Q: What does r²SCAN give for orthorhombic SrCrCoPdP3 in Pbcm, orthorhombic?
A: The enthalpy of formation is -0.68 eV per atom.

Q: What does r²SCAN give for triclinic LaCu2InO5 in P1, triclinic?
A: The enthalpy of formation is -1.84 eV per atom.

Task: estimate the GGA-PBEsol result for monoclinic AuAl in P21/m, monoclinic.
Answer: enthalpy of formation -0.43 eV per atom
When AuAl (phase not stated) is measured, the formation enthalpy is -18.5 kcal/mol (298 K).

Q: What does r²SCAN give for Ba3SrSc2Os2O12 in Pn-3m?
A: The enthalpy of formation is -2.79 eV per atom.

Task: estimate the r²SCAN result for tetragonal NbZn in P4/mmm, tetragonal.
Answer: enthalpy of formation -0.12 eV per atom

Task: estimate the r²SCAN result for rhombohedral Mg2ZnO3 in R3m, rhombohedral.
Answer: enthalpy of formation -2.45 eV per atom

Task: estimate the r²SCAN result for Ba2CrMn2P2O2 in I-4m2.
Answer: enthalpy of formation -1.62 eV per atom

Q: What does r²SCAN+rVV10 give for orthorhombic Ru3AlSb4 in Cmc21, orthorhombic?
A: The enthalpy of formation is -0.23 eV per atom.

Q: What does r²SCAN+U+rVV10 give for K4AgCuSiF12 in I41md?
A: The enthalpy of formation is -2.78 eV per atom.

Task: estimate the r²SCAN result for hexagonal CrFeAs in P-62m, hexagonal.
Answer: enthalpy of formation -0.14 eV per atom

Task: estimate the r²SCAN result for triclinic Nb3Cr2In in P-1, triclinic.
Answer: enthalpy of formation 0.02 eV per atom

Q: What does r²SCAN give for NaSrCd2GeBi in P21/m?
A: The enthalpy of formation is -0.45 eV per atom.

Task: estimate the r²SCAN+rVV10 result for triclinic CuFe2GeC2O4F12 in P-1, triclinic.
Answer: enthalpy of formation -2.17 eV per atom

Task: estimate the r²SCAN result for Fe2Co in P-3m1.
Answer: enthalpy of formation -0.12 eV per atom

Task: estimate the r²SCAN result for triclinic Y2CoVN4 in P-1, triclinic.
Answer: enthalpy of formation -1.26 eV per atom

Q: What does r²SCAN+rVV10 give for triclinic SnMo2O5 in P-1, triclinic?
A: The enthalpy of formation is -1.89 eV per atom.

Q: What does r²SCAN give for orthorhombic Li2Zn3P2H2 in P212121, orthorhombic?
A: The enthalpy of formation is -0.40 eV per atom.

Q: What does r²SCAN+rVV10 give for tetragonal MnNb7S4 in P4mm, tetragonal?
A: The enthalpy of formation is -0.72 eV per atom.

Q: What does r²SCAN give for orthorhombic La2Co2In in Cmmm, orthorhombic?
A: The enthalpy of formation is -0.24 eV per atom.

Task: estimate the r²SCAN result for tetragonal Fe3Al5 in P4/mmm, tetragonal.
Answer: enthalpy of formation -0.22 eV per atom

Task: estimate the r²SCAN+rVV10 result for monoclinic Nb2Se5 in C2/m, monoclinic.
Answer: enthalpy of formation -0.82 eV per atom

Q: What does r²SCAN+rVV10 give for GaTiAsO6 in Pnc2?
A: The enthalpy of formation is -2.24 eV per atom.

Q: What does r²SCAN give for CuGa3O5 in P63mc?
A: The enthalpy of formation is -1.62 eV per atom.

Q: What does r²SCAN+rVV10 give for hexagonal AgTaSb2Te6 in P63/mcm, hexagonal?
A: The enthalpy of formation is 0.01 eV per atom.